Simulation summary

Calculations on La4ZnAg2In (R-3m) with DFT (PBEsol) yield an average DOS within approximately ±0.2 eV of the Fermi level of 1.106 states/eV per atom. Calculations on HfNi2Si2 (I4/mmm) (-1% uniaxial strain along [110]) with SG4 yield an average DOS within approximately ±0.2 eV of the Fermi level of 0.541 states/eV per atom, an E_strain of 0.871 meV/atom and a uniaxial stress (+ tensile, − compressive) of -2.285 GPa. With DFT (PBEsol), we obtain for CsRbIrCl4Br2 (I-4m2) (remark: doubtful: the average over energy may be far from the value at the Fermi level itself, and can even change the other way) an average DOS within approximately ±0.2 eV of the Fermi level of 0.784 states/eV per atom. With DFT-LDA, we obtain for Ni7V (Fm-3m) ((001) plane strained biaxially by +2%) an average DOS within approximately ±0.2 eV of the Fermi level of 1.335 states/eV per atom, a spin polarization near EF of -21.81 % and a maximum local spin moment of 0.337 μ_B. With DFT (PBEsol), we obtain for FeNi4Rh (Amm2) an average DOS within approximately ±0.2 eV of the Fermi level of 1.000 states/eV per atom, a spin polarization near EF of -52.22 % and a maximum local spin moment of 2.797 μ_B. With TPSS, we obtain for AgAuIn2 (P3m1) (at a pressure of 3 GPa) an average DOS within approximately ±0.2 eV of the Fermi level of 0.335 states/eV per atom. Calculations on epsilon-Cu3Sn (Pmmn) (+4.5% [010]/[100] shear strain) with PBEsol+D3(BJ) yield an average DOS within approximately ±0.2 eV of the Fermi level of 0.267 states/eV per atom. Calculations on AuP2Si4 (C2/m) with hybrid DFT (HSE06) yield an average DOS within approximately ±0.2 eV of the Fermi level of 0.221 states/eV per atom. With DFT (PBEsol), we obtain for FeIrNb2 (P4/mmm) (cell parameters taken from Hf2FeIr) an average DOS within approximately ±0.2 eV of the Fermi level of 1.058 states/eV per atom, a Fermi velocity averaged over the Fermi surface of 3.758 10⁵ m/s, a spin polarization near EF of 21.30 %, a maximum local spin moment of 2.064 μ_B and an orbital contribution to the magnetic moment of the most magnetic element of 0.060 μ_B. With DFT (PBEsol), we obtain for Ta3V2Mo4 (P-3m1) (remark: doubtful) an average DOS within approximately ±0.2 eV of the Fermi level of 0.778 states/eV per atom. With DFT (PBEsol), we obtain for Hf3Ni4V (P4/mmm) an average DOS within approximately ±0.2 eV of the Fermi level of 1.037 states/eV per atom, a spin polarization near EF of 5.25 %, a maximum local spin moment of 1.118 μ_B, a magnetocrystalline anisotropy constant K (K > 0 for an easy axis) of -0.038 MJ/m³, an orbital contribution to the magnetic moment of the most magnetic element of 0.011 μ_B and a G_Hill of 38.83 GPa. Calculations on LuCuP2 (P4/nmm) with HISS yield an average DOS within approximately ±0.2 eV of the Fermi level of 0.161 states/eV per atom. Calculations on Co4Pd3Ru (Cm) with DFT (r2SCAN) yield an average DOS within approximately ±0.2 eV of the Fermi level of 0.743 states/eV per atom, a spin polarization near EF of -50.34 % and a maximum local spin moment of 2.223 μ_B. With hybrid DFT (HSE06), we obtain for CrB-type scandium monosilicide (at a pressure of 8 GPa) an average DOS within approximately ±0.2 eV of the Fermi level of 0.357 states/eV per atom and a Fermi velocity averaged over the Fermi surface of 6.408 10⁵ m/s. With DFT-LDA, we obtain for nickel trialuminide (Pmmm) ((001) plane strained biaxially by +0.8%) an average DOS within approximately ±0.2 eV of the Fermi level of 0.389 states/eV per atom, a Fermi velocity averaged over the Fermi surface of 7.788 10⁵ m/s, an E_strain of 0.999 meV/atom and a mean biaxial stress (tension positive) of 0.871 GPa. With hybrid DFT (HSE06), we obtain for In3Se (R-3m) an average DOS within approximately ±0.2 eV of the Fermi level of 0.311 states/eV per atom, a Fermi velocity averaged over the Fermi surface of 10.16 10⁵ m/s and a ΔE (vs. Imm2 phase) of -28.37 meV/atom. Calculations on RuTa (P4/nmm) with PBEsol+SOC yield an average DOS within approximately ±0.2 eV of the Fermi level of 0.892 states/eV per atom. Calculations on CoNi2Ga (P4/mmm) with TM yield an average DOS within approximately ±0.2 eV of the Fermi level of 0.754 states/eV per atom, a Fermi velocity averaged over the Fermi surface of 2.318 10⁵ m/s, a spin polarization near EF of -71.41 % and a maximum local spin moment of 1.568 μ_B. With hybrid DFT (HSE06), we obtain for BiCa4N2SbZn2 (P4/mmm) (+4.5% [001]/[110] shear strain) an average DOS within approximately ±0.2 eV of the Fermi level of 0.066 states/eV per atom. Calculations on CoFe3Mn2 (C2/m) ((001) plane strained biaxially by -1.6%) with DFT (r2SCAN) yield an average DOS within approximately ±0.2 eV of the Fermi level of 1.379 states/eV per atom, a spin polarization near EF of 3.81 % and a maximum local spin moment of 2.398 μ_B. Calculations on Al5Ru3 (C2/m) with DFT (PBEsol) yield an average DOS within approximately ±0.2 eV of the Fermi level of 0.489 states/eV per atom. With r2SCAN+SOC, we obtain for AgTeS2 (Pmn21) (remark: doubtful: the average over energy may be far from the value at the Fermi level itself, and can even change the other way) an average DOS within approximately ±0.2 eV of the Fermi level of 0.186 states/eV per atom. With WC, we obtain for AlTa5 (C2/m) an average DOS within approximately ±0.2 eV of the Fermi level of 0.821 states/eV per atom. With DFT (PBEsol), we obtain for Cr5Ir (P4/mmm) ((001) plane strained biaxially by -3%) an average DOS within approximately ±0.2 eV of the Fermi level of 1.091 states/eV per atom, a maximum local spin moment of 0.000 μ_B, an E_strain of 28.32 meV/atom and a mean biaxial stress (tension positive) of -11.99 GPa.